Calculated properties

| compound | space group | experimental value | theory | remark | result |
|---|---|---|---|---|---|
| Rh3Nb2Mn | P4/mmm, No. 123 | - | r²SCAN | not the ground state | ρ 10.02 g/cm^3; average nearest-neighbour interatomic distance 2.704 Å; lattice parameter along the a axis 2.909 Å; c-axis length 10.76 Å; average nearest-neighbor distance at the 12-coordinate Mn site 2.735 Å |
| TaTe2H | R3m, No. 160 | - | r2SCAN+D3(BJ) | - | ρ 8.866 g/cm^3; average nearest-neighbour interatomic distance 2.450 Å; lattice parameter along the a axis 3.592 Å; c-axis length 21.98 Å; average nearest-neighbor distance at the 6-coordinate Te site 2.828 Å |
| Ru3Sb | P63/mmc, No. 194 | - | r²SCAN | doubtful | ρ 11.71 g/cm^3 |
| Pd2MoZr3Si3 | Amm2, No. 38 | - | r²SCAN | - | ρ 7.431 g/cm^3; average nearest-neighbour interatomic distance 2.609 Å; lattice parameter along the a axis 3.718 Å; unit cell dimension b 11.71 Å; c-axis length 6.848 Å; average nearest-neighbor distance at the 12-coordinate Pd site 2.863 Å |
| Zr2CP | P4/mmm | - | r²SCAN | - | ρ 5.889 g/cm^3; average nearest-neighbour interatomic distance 2.509 Å; mean nearest-neighbour (NN) distance of carbon for a coordination number of 6 2.514 Å; mean nearest-neighbour (NN) distance of phosphorus for a coordination number of 6 2.514 Å |
| Mg2CsKP2 | P4mm, No. 99 | - | r²SCAN | - | ρ 2.837 g/cm^3; average nearest-neighbour interatomic distance 2.915 Å; lattice parameter along the a axis 4.469 Å; c-axis length 8.281 Å; average nearest-neighbor distance at the 9-coordinate Cs site 3.710 Å |
| HgCd4S2Se3 | R3m | - | r²SCAN | - | ρ 5.732 g/cm^3; average nearest-neighbour interatomic distance 2.591 Å; lattice parameter along the a axis 4.272 Å; c-axis length 52.30 Å; average nearest-neighbor distance at the 4-coordinate Hg site 2.613 Å |
| SnC | P42/mnm, No. 136 | - | HSE06 | - | ρ 6.517 g/cm^3; average nearest-neighbour interatomic distance 2.149 Å; lattice parameter along the a axis 6.124 Å; c-axis length 3.552 Å; average nearest-neighbor distance at the 4-coordinate Sn site 2.178 Å |
| Ca3EuSn8 | P-3m1 | - | PBEsol | - | ρ 5.742 g/cm^3; average nearest-neighbour interatomic distance 2.990 Å; lattice parameter along the a axis 8.999 Å; c-axis length 5.039 Å; mean nearest-neighbour (NN) distance of calcium for a coordination number of 6 3.200 Å; mean nearest-neighbour (NN) distance of europium for a coordination number of 6 3.236 Å |
| TiZrC | P-62m, No. 189 | - | r²SCAN | - | ρ 6.276 g/cm^3; average nearest-neighbour interatomic distance 2.424 Å; lattice parameter along the a axis 6.422 Å; c-axis length 3.357 Å; average nearest-neighbor distance at the 12-coordinate Ti site 2.658 Å |
| B19 TiNi | Pmma | TiNi (high-temperature phase, Pm-3m): density = 6.45 g/cm³ (Nitinol, near-equiatomic) | r²SCAN | - | ρ 6.643 g/cm^3; average nearest-neighbour interatomic distance 2.524 Å; lattice parameter along the a axis 4.133 Å; unit cell dimension b 2.799 Å; c-axis length 4.604 Å; average nearest-neighbor distance at the 12-coordinate Ni site 2.651 Å |
| Ga5PN3Sb | R3m, No. 160 | - | r²SCAN | - | ρ 5.503 g/cm^3; average nearest-neighbour interatomic distance 2.059 Å; lattice parameter along the a axis 3.283 Å; c-axis length 52.71 Å; average nearest-neighbor distance at the 4-coordinate N site 1.989 Å |
| GaAuSeTe | Cc, No. 9 | - | PBEsol | - | ρ 7.359 g/cm^3; average nearest-neighbour interatomic distance 2.525 Å; lattice parameter along the a axis 8.545 Å; unit cell dimension b 8.507 Å; c-axis length 7.197 Å; lattice angle β of the conventional cell 125.3 deg |
| TaSi7C2Ge6 | Imm2, No. 44 | - | r²SCAN | - | ρ 4.648 g/cm^3; average nearest-neighbour interatomic distance 2.182 Å; lattice parameter along the a axis 7.492 Å; unit cell dimension b 7.566 Å; c-axis length 10.55 Å; average nearest-neighbor distance at the 4-coordinate Ta site 2.440 Å |
| Ti3SeS5 | R3, No. 146 | - | r2SCAN+D3(BJ) | - | ρ 3.611 g/cm^3; average nearest-neighbour interatomic distance 2.425 Å; lattice parameter along the a axis 5.932 Å; c-axis length 17.33 Å; average nearest-neighbor distance at the 6-coordinate Ti site 2.437 Å |
| GaAg3 | Pm-3m, No. 221 | - | r²SCAN | - | ρ 9.641 g/cm^3; average nearest-neighbour interatomic distance 2.883 Å; lattice parameter along the a axis 4.077 Å; average nearest-neighbor distance at the 12-coordinate Ga site 2.883 Å |
| Ca4PBiCl2 | P2/m, No. 10 | - | HSE06 | - | ρ 3.396 g/cm^3; average nearest-neighbour interatomic distance 2.947 Å; lattice parameter along the a axis 7.405 Å; unit cell dimension b 4.344 Å; c-axis length 7.730 Å; lattice angle β of the conventional cell 112.1 deg |
| CdLi2SiSe2STe | Cm, No. 8 | - | r²SCAN | - | ρ 4.004 g/cm^3; average nearest-neighbour interatomic distance 2.351 Å; lattice parameter along the a axis 8.220 Å; unit cell dimension b 8.172 Å; c-axis length 7.026 Å; lattice angle β of the conventional cell 124.0 deg |
| Ti4N | Pm-3m | - | r²SCAN | - | ρ 4.726 g/cm^3; average nearest-neighbour interatomic distance 2.254 Å; lattice parameter along the a axis 4.164 Å; Ti-site bond distance averaged over the first neighbor shell 2.657 Å |
| In2Au5Ag | I4/mmm, No. 139 | - | r²SCAN | - | ρ 14.90 g/cm^3; average nearest-neighbour interatomic distance 2.921 Å |
| CuBiO2 | P63/mmc, No. 194 | - | PBEsol | - | ρ 7.399 g/cm^3; average nearest-neighbour interatomic distance 1.948 Å; lattice parameter along the a axis 3.707 Å; c-axis length 11.49 Å; average nearest-neighbor distance at the 6-coordinate Bi site 2.394 Å |
| Y2InGe | Amm2 | - | r²SCAN | - | ρ 5.960 g/cm^3; average nearest-neighbour interatomic distance 2.912 Å; lattice parameter along the a axis 4.125 Å; unit cell dimension b 4.441 Å; c-axis length 11.11 Å; average nearest-neighbor distance at the 7-coordinate Y site 3.158 Å |
| InKS | P21/m, No. 11 | - | HSE06 | - | ρ 3.292 g/cm^3; average nearest-neighbour interatomic distance 2.831 Å; lattice parameter along the a axis 6.253 Å; unit cell dimension b 4.432 Å; c-axis length 7.437 Å; lattice angle β of the conventional cell 114.5 deg |
| Ga3P2Sb | Imm2, No. 44 | - | r²SCAN | - | ρ 4.768 g/cm^3; average nearest-neighbour interatomic distance 2.405 Å; lattice parameter along the a axis 4.010 Å; unit cell dimension b 12.03 Å; c-axis length 5.674 Å; Ga-site bond distance averaged over the first neighbor shell 2.426 Å |
| CaZn3Te4 | Pm | - | r²SCAN | - | ρ 4.820 g/cm^3; average nearest-neighbour interatomic distance 2.690 Å; lattice parameter along the a axis 7.349 Å; unit cell dimension b 4.415 Å; c-axis length 7.928 Å; lattice angle β of the conventional cell 90.32 deg |
| Fe4Nb | I4/mmm, No. 139 | - | r²SCAN | - | ρ 8.112 g/cm^3; average nearest-neighbour interatomic distance 2.531 Å; lattice parameter along the a axis 2.989 Å; c-axis length 14.49 Å; average nearest-neighbor distance at the 8-coordinate Nb site 2.640 Å |
| Ce2O2Se | P-3m1, No. 164 | - | PBEsol | - | ρ 7.005 g/cm^3; average nearest-neighbour interatomic distance 2.471 Å; lattice parameter along the a axis 3.934 Å; c-axis length 6.920 Å; average nearest-neighbor distance at the 6-coordinate Se site 3.025 Å |
| Ta3GeC | Cmcm, No. 63 | - | r²SCAN | - | ρ 14.34 g/cm^3; average nearest-neighbour interatomic distance 2.270 Å; lattice parameter along the a axis 3.320 Å; unit cell dimension b 10.58 Å; c-axis length 8.273 Å; average nearest-neighbor distance at the 8-coordinate Ge site 2.677 Å |
| InVPF6 | P3, No. 143 | - | r²SCAN | - | ρ 2.743 g/cm^3 |
| Sn2SrBaS4 | P2/m, No. 10 | - | r²SCAN | - | ρ 4.410 g/cm^3; average nearest-neighbour interatomic distance 2.991 Å; lattice parameter along the a axis 7.406 Å; unit cell dimension b 4.285 Å; c-axis length 7.433 Å; lattice angle β of the conventional cell 109.5 deg |
| Ga4Ba2SeS3Te4 | Pm, No. 6 | - | r²SCAN | - | ρ 4.591 g/cm^3; average nearest-neighbour interatomic distance 2.561 Å; lattice parameter along the a axis 6.506 Å; unit cell dimension b 11.63 Å; c-axis length 6.729 Å; lattice angle β of the conventional cell 118.3 deg |
| GaPdLaCa | F-43m, No. 216 | - | r²SCAN | - | ρ 6.028 g/cm^3; average nearest-neighbour interatomic distance 3.167 Å; lattice parameter along the a axis 7.314 Å; average nearest-neighbor distance at the 8-coordinate Pd site 3.167 Å |